Calculated properties

RPBE//r2SCAN+rVV10 gives the reaction SH* → S* + H* (decomposition of an adsorbed fragment; the group's H moves to a surface Ge atom that is bonded to its site, and its S atom bonds to a surface Ge atom that is two bonds from its site) at neighbouring atoms of two dimers in one row (Ge-SH and Ge-H) on otherwise unpassivated Ge(001)-(2×1) (2.56 nm² cell) (remark: not checked against measurements; a state with two lone dangling bonds may have a lower, spin-polarized form) a reaction energy of 0.38 eV.